Simulation summary

Q: What does ωB97M-V//ωB97X-D3(BJ) give for the gas-phase dissociative electron attachment e⁻ + MoCl4(thf)2 → MoCl4(thf)⁻ + THF (thf: tetrahydrofuran) (remark: not checked against measurements)?
A: The 0 K thermochemical limit for the reaction is -1.95 eV.

Q: What does CCSD(T)//ωB97X-D3(BJ) give for the gas-phase dissociative ionization e⁻ + SiEt(NMe2)2 → SiEt(NMe2) + NMe2⁺ (rearranged) + 2 e⁻ (remark: not checked against measurements)?
A: The 0 K thermochemical limit for the reaction is 7.99 eV.

Task: estimate the B2GP-PLYP-D3(BJ)//ωB97X-D3(BJ) result for the gas-phase ion-pair formation e⁻ + SiMe3(hfac) → SiMe3⁺ + hfac⁻ + e⁻ (hfac: hexafluoroacetylacetonato) (remark: not checked against measurements).
Answer: 0 K thermochemical limit for the reaction 6.75 eV

Task: estimate the CCSD(T)//ωB97X-D3(BJ) result for the gas-phase ion-pair formation e⁻ + MgCl(NHtBu) → Mg(NHtBu)⁺ (rearranged) + Cl⁻ + e⁻ (remark: not checked against measurements).
Answer: 0 K thermochemical limit for the reaction 7.95 eV

Q: What does r2SCAN-D4//ωB97X-D3(BJ) give for the gas-phase dissociative electron attachment e⁻ + Pt(OH)(dmap) → Pt(dmap)⁻ (rearranged) + OH (dmap: 1-dimethylamino-2-propoxo) (remark: not checked against measurements)?
A: The 0 K thermochemical limit for the reaction is 2.84 eV.

Task: estimate the PBE0-D3(BJ)//ωB97X-D3(BJ) result for the gas-phase dissociative ionization e⁻ + Cu(nacnac)(CNMe) → Cu(nacnac)⁺ + CNMe + 2 e⁻ (CNMe: methyl isocyanide, nacnac: N,N'-dimethyl-2,4-pentanediiminato) (remark: not checked against measurements).
Answer: 0 K thermochemical limit for the reaction 8.17 eV

Task: estimate the ωB97M-V//ωB97X-D3(BJ) result for the gas-phase dissociative electron attachment e⁻ + Ti(CH2Ph)Cl3 → TiCl3 + CH2Ph⁻ (remark: not checked against measurements).
Answer: 0 K thermochemical limit for the reaction 0.83 eV

Task: estimate the r2SCAN-D4//ωB97X-D3(BJ) result for the gas-phase dissociative electron attachment e⁻ + Ga(NH2)(NHtBu)2 → Ga(NHtBu)2⁻ + NH2 (remark: not checked against measurements).
Answer: 0 K thermochemical limit for the reaction 2.00 eV

Q: What does r2SCAN-D4//ωB97X-D3(BJ) give for the gas-phase ion-pair formation e⁻ + Hf(NMe2)(OH) → Hf(OH)⁻ + NMe2⁺ (rearranged) + e⁻ (remark: not checked against measurements)?
A: The 0 K thermochemical limit for the reaction is 9.43 eV.

Task: estimate the B2GP-PLYP-D3(BJ)//ωB97X-D3(BJ) result for the gas-phase dissociative electron attachment e⁻ + LaEt2(OH) → LaEt2⁻ (rearranged) + OH (remark: not checked against measurements).
Answer: 0 K thermochemical limit for the reaction 4.76 eV

Task: estimate the CCSD(T)//ωB97X-D3(BJ) result for the gas-phase dissociative electron attachment e⁻ + GaCl(NEt2) → GaCl + NEt2⁻ (remark: not checked against measurements).
Answer: 0 K thermochemical limit for the reaction 0.17 eV

Task: estimate the PBE0-D3(BJ)//ωB97X-D3(BJ) result for the gas-phase dissociative ionization e⁻ + P(SMe)3 → P(SMe)2⁺ + SMe + 2 e⁻ (remark: not checked against measurements).
Answer: 0 K thermochemical limit for the reaction 9.35 eV

Q: What does PBE0-D3(BJ)//ωB97X-D3(BJ) give for the gas-phase dissociative electron attachment e⁻ + Ti(CH2tBu)Cl3 → Ti(CH2tBu)Cl2 + Cl⁻ (remark: not checked against measurements)?
A: The 0 K thermochemical limit for the reaction is 0.65 eV.

Task: estimate the r2SCAN-D4//ωB97X-D3(BJ) result for the gas-phase ion-pair formation e⁻ + CrO2H(NMe2) → Cr(O)H(NMe2)⁺ + O⁻ + e⁻ (remark: not checked against measurements; the double hybrid and the other functionals disagree).
Answer: 0 K thermochemical limit for the reaction 12.26 eV

Task: estimate the r2SCAN-D4//ωB97X-D3(BJ) result for the gas-phase dissociative ionization e⁻ + YCl2(OtBu) → YCl2⁺ + OtBu + 2 e⁻ (remark: not checked against measurements).
Answer: 0 K thermochemical limit for the reaction 11.51 eV

Task: estimate the CCSD(T)//ωB97X-D3(BJ) result for the gas-phase dissociative ionization e⁻ + Rh(CO)(PMe3) → Rh(PMe3)⁺ + CO + 2 e⁻ (remark: not checked against measurements).
Answer: 0 K thermochemical limit for the reaction 8.04 eV

Task: estimate the PBE0-D3(BJ)//ωB97X-D3(BJ) result for the gas-phase dissociative electron attachment e⁻ + Sb(OH)(OiPr)2 → Sb(OH)(OiPr) + OiPr⁻ (remark: not checked against measurements).
Answer: 0 K thermochemical limit for the reaction 1.59 eV

Q: What does B2GP-PLYP-D3(BJ)//ωB97X-D3(BJ) give for the gas-phase dissociative electron attachment e⁻ + BMe2(SiMe3) → BMe(SiMe3)⁻ + CH3 (remark: not checked against measurements)?
A: The 0 K thermochemical limit for the reaction is 3.84 eV.

Q: What does CCSD(T)//ωB97X-D3(BJ) give for the gas-phase ion-pair formation e⁻ + SiF3(StBu) → SiF3⁻ + StBu⁺ (rearranged) + e⁻ (remark: not checked against measurements)?
A: The 0 K thermochemical limit for the reaction is 8.16 eV.

Q: What does ωB97M-V//ωB97X-D3(BJ) give for the gas-phase dissociative electron attachment e⁻ + TiCl3(Me-amd) → TiCl3⁻ + Me-amd (Me-amd: N,N'-dimethylacetamidinato) (remark: not checked against measurements)?
A: The 0 K thermochemical limit for the reaction is 1.17 eV.

Q: What does ωB97M-V//ωB97X-D3(BJ) give for the gas-phase dissociative ionization e⁻ + BMe2(OPh) → BMe2⁺ + OPh + 2 e⁻ (remark: not checked against measurements)?
A: The 0 K thermochemical limit for the reaction is 10.97 eV.

Q: What does CCSD(T)//ωB97X-D3(BJ) give for the gas-phase ion-pair formation e⁻ + GeCl2(OMe2) → GeCl2⁻ + Me2O⁺ + e⁻ (remark: not checked against measurements)?
A: The 0 K thermochemical limit for the reaction is 9.18 eV.

Q: What does CCSD(T)//ωB97X-D3(BJ) give for the gas-phase dissociative electron attachment e⁻ + SnCl2(OEt) → SnCl(OEt)⁻ + Cl (remark: not checked against measurements)?
A: The 0 K thermochemical limit for the reaction is 0.67 eV.

Q: What does CCSD(T)//ωB97X-D3(BJ) give for the gas-phase dissociative electron attachment e⁻ + TaCl4(SMe) → TaCl3(SMe)⁻ + Cl (remark: not checked against measurements)?
A: The 0 K thermochemical limit for the reaction is 2.11 eV.

Q: What does CCSD(T)//ωB97X-D3(BJ) give for the gas-phase ion-pair formation e⁻ + TiCl3(OEt) → TiCl2(OEt)⁺ + Cl⁻ + e⁻ (remark: not checked against measurements; some of this molecule's thresholds have a large triples correction)?
A: The 0 K thermochemical limit for the reaction is 8.54 eV.

Q: What does PBE0-D3(BJ)//ωB97X-D3(BJ) give for the gas-phase ion-pair formation e⁻ + HNMe2 → NMe2⁺ (rearranged) + H⁻ + e⁻ (parent molecule: dimethylamine) (remark: not checked against measurements)?
A: The 0 K thermochemical limit for the reaction is 9.08 eV.

Q: What does B2GP-PLYP-D3(BJ)//ωB97X-D3(BJ) give for the gas-phase ion-pair formation e⁻ + SbH(NEtMe)2 → SbH(NEtMe)⁻ + NEtMe⁺ (rearranged) + e⁻ (remark: not checked against measurements)?
A: The 0 K thermochemical limit for the reaction is 6.25 eV.

Task: estimate the PBE0-D3(BJ)//ωB97X-D3(BJ) result for the neutral Cl-loss channel leading to the loose ion–neutral complex [YCl2·THF]⁻ in gas-phase DEA to YCl3·THF (thf: tetrahydrofuran) (remark: not checked against measurements).
Answer: 0 K thermochemical limit for the reaction 5.16 eV

Q: What does CCSD(T)//ωB97X-D3(BJ) give for the polar dissociation of an isolated CoCl(CO)3 molecule to Co(CO)3⁺ and Cl⁻ by electron impact (remark: not checked against measurements; some of this molecule's thresholds have a large triples correction; a ground state's spin is unsure)?
A: The 0 K thermochemical limit for the reaction is 7.27 eV.

Q: What does CCSD(T)//ωB97X-D3(BJ) give for the gas-phase dissociative electron attachment e⁻ + WClBr4 → WBr4⁻ + Cl (remark: not checked against measurements; some of this molecule's thresholds have a large triples correction)?
A: The 0 K thermochemical limit for the reaction is 0.24 eV.

Q: What does r2SCAN-D4//ωB97X-D3(BJ) give for the gas-phase ion-pair formation e⁻ + YPhCl2 → YPhCl⁺ + Cl⁻ + e⁻ (remark: not checked against measurements)?
A: The 0 K thermochemical limit for the reaction is 7.52 eV.

Task: estimate the B2GP-PLYP-D3(BJ)//ωB97X-D3(BJ) result for the gas-phase ion-pair formation e⁻ + As(NH2)(NHtBu)2 → As(NH2)(NHtBu)⁻ + NHtBu⁺ (rearranged) + e⁻ (remark: not checked against measurements).
Answer: 0 K thermochemical limit for the reaction 6.99 eV